Computed values

PBEsol run on B2PAs [R3m], +2.4% biaxial strain in the (10-10) plane, other dimensions held (remark: without LO-TO splitting) finished: highest zone-center phonon = 731 cm⁻¹
PET-OMat-S (machine-learned potential) run on CrCoFe6Pt2Ni6 [Cm] (remark: without LO-TO splitting) finished: highest zone-center phonon = 269 cm⁻¹
PET-OMat-S (machine-learned potential) run on GaAlNi3W [P4mm] (remark: without LO-TO splitting) finished: highest zone-center phonon = 308 cm⁻¹
SevenNet-0+D3(BJ) (machine-learned potential) run on C8H2Cl4O4 [C2/m] (remark: without LO-TO splitting) finished: highest zone-center phonon = 2255 cm⁻¹